Computed values

Calculations on YBi2O4Cl in P4/mmm (+2.25% uniaxial strain along [001], other dimensions held) with DFT-PBE (remark: doubtful) yield a direction-averaged hole mass m_h (harmonic mean) of 1.060 mₑ.
Calculations on Sn4S7Se in Pm, No. 6 (+3% [100] uniaxial strain) with PBE+D3(BJ) (remark: doubtful) yield a direction-averaged hole mass m_h (harmonic mean) of 0.643 mₑ.
With DFT-PBEsol, we obtain for AlCu2ScO4 in P-3m1, No. 164 (remark: doubtful) a direction-averaged hole mass m_h (harmonic mean) of 1.808 mₑ.
Calculations on GaAlIn4N6 in Cm, No. 8 with LAK yield a direction-averaged hole mass m_h (harmonic mean) of 0.360 mₑ.
Calculations on AlIn5P6 in Cm, No. 8 with RPBE yield a direction-averaged hole mass m_h (harmonic mean) of 0.203 mₑ.
Calculations on a sheet of GeSSe (constrained to the SnSSe lattice) with DFT (LDA) (remark: doubtful) yield a direction-averaged hole mass m_h (harmonic mean) of 0.436 mₑ.
Calculations on Al5PAs4 in R3m, No. 160 (-0.5% biaxial strain parallel to (0001)) with DFT-PBEsol yield a direction-averaged hole mass m_h (harmonic mean) of 0.272 mₑ, an energy difference ΔE with respect to the unstrained lattice of 0.612 meV/atom and a mean biaxial stress (tension positive) of -0.831 GPa.
Calculations on Ti3Lu4O12 in R-3, No. 148 (-1% biaxial strain parallel to (0001)) with optB88-vdW (remark: doubtful) yield a direction-averaged hole mass m_h (harmonic mean) of 0.990 mₑ.
With DFT (r2SCAN), we obtain for Pb2MoO5 in C2/m (+2% uniaxial strain along [010]) a direction-averaged hole mass m_h (harmonic mean) of 2.280 mₑ, an energy difference ΔE with respect to the unstrained lattice of 1.124 meV/atom and an axial stress under uniaxial loading (tensile positive) of 1.184 GPa.
With DFT (r2SCAN), we obtain for Sn2MgSr2O7 in P-42_1m, No. 113 (remark: doubtful) a direction-averaged hole mass m_h (harmonic mean) of 1.403 mₑ.
With DFT (r2SCAN), we obtain for NbHfNO3 in P2_1, No. 4 (-1% biaxial strain parallel to (001)) a direction-averaged hole mass m_h (harmonic mean) of 1.505 mₑ, an energy difference ΔE with respect to the unstrained lattice of 3.488 meV/atom and a mean biaxial stress (tension positive) of -4.798 GPa.
Calculations on Pb4S2SeTe in Pm, No. 6 with MS2 (remark: doubtful) yield a direction-averaged hole mass m_h (harmonic mean) of 0.281 mₑ.
Calculations on Hf2ZrTiO8 in P2 with SCAN (remark: doubtful) yield a direction-averaged hole mass m_h (harmonic mean) of 2.773 mₑ.
Calculations on InSc2YN4 in I4/mmm, No. 139 (-0.8% [110] uniaxial strain) with DFT-PBE (remark: doubtful) yield a direction-averaged hole mass m_h (harmonic mean) of 0.436 mₑ.
With TASK, we obtain for ScLiAg2Cl6 in Fm-3m, No. 225 (P = 1.5 GPa) a direction-averaged hole mass m_h (harmonic mean) of 1.290 mₑ.
With DFT-PBE, we obtain for ScBiAl2O6 in R3 (-1.6% uniaxial strain along [0001]) a direction-averaged hole mass m_h (harmonic mean) of 1.586 mₑ, an energy difference ΔE with respect to the unstrained lattice of 1.987 meV/atom and an axial stress under uniaxial loading (tensile positive) of -3.413 GPa.
Calculations on Al2SeS in P-6m2, No. 187 with DFT (LDA) yield a direction-averaged hole mass m_h (harmonic mean) of 0.478 mₑ.
With rSCAN, we obtain for wurtzite CdS in P6_3mc, No. 186 (+2.4% (11-20) biaxial strain, out-of-plane dimension fixed) a direction-averaged hole mass m_h (harmonic mean) of 0.381 mₑ. Measurements on unstrained CdS (P63mc) find a hole mass of 0.8 m_e (300 K).
Calculations on MnRbSb in P4/nmm, No. 129 (-1.5% biaxial strain parallel to (001)) with DFT-PBEsol (remark: doubtful) yield a direction-averaged hole mass m_h (harmonic mean) of 0.658 mₑ.
Calculations on Zn2MgCdSe4 in P-42m, No. 111 (+1.6% biaxial strain parallel to (110)) with SCAN yield a direction-averaged hole mass m_h (harmonic mean) of 0.326 mₑ.
With DFT (LDA), we obtain for Zn2Be2S3Se in P3m1, No. 156 a direction-averaged hole mass m_h (harmonic mean) of 0.392 mₑ.
With r2SCAN+D4, we obtain for SrBaF2Cl2 in Imma, No. 74 (+1% [010] uniaxial strain) a direction-averaged hole mass m_h (harmonic mean) of 1.605 mₑ.
With rVV10, we obtain for AlB2N3 in R32 (at 2 GPa) a direction-averaged hole mass m_h (harmonic mean) of 0.891 mₑ.
With DFT-PBEsol, we obtain for anatase TiO2 a direction-averaged hole mass m_h (harmonic mean) of 1.401 mₑ. Experimentally, TiO2 (I41/amd) has a hole mass of 0.8 m_e (anatase).
Calculations on PbTiSr2O6 in Fm-3m, No. 225 with DFT-PBE (remark: doubtful) yield a direction-averaged hole mass m_h (harmonic mean) of 1.202 mₑ.
Calculations on ZnCd5S6 in R3, No. 146 (-3% biaxial strain parallel to (0001)) with PBE+D3(BJ) yield a direction-averaged hole mass m_h (harmonic mean) of 0.362 mₑ.
Calculations on GeSc2Se2Te2 in Imm2, No. 44 with rev-vdW-DF2 (remark: doubtful) yield a direction-averaged hole mass m_h (harmonic mean) of 0.536 mₑ.
Calculations on GeSi5N8 in Pm, No. 6 with DFT-PBEsol yield a direction-averaged hole mass m_h (harmonic mean) of 1.066 mₑ.
Calculations on AlInSc2N4 in Pmmm, No. 47 with DFT-PBEsol yield a direction-averaged hole mass m_h (harmonic mean) of 0.366 mₑ.
Calculations on monoclinic HfO2 in P21/c with DFT-PBEsol (remark: doubtful) yield a direction-averaged hole mass m_h (harmonic mean) of 2.616 mₑ.
With PBEsol+U, we obtain for Pb2SnTiO6 in Imm2 a direction-averaged hole mass m_h (harmonic mean) of 0.634 mₑ.
With AM05, we obtain for Zn4MgO5 in Cm, No. 8 (-1% biaxial strain parallel to (100)) a direction-averaged hole mass m_h (harmonic mean) of 0.557 mₑ.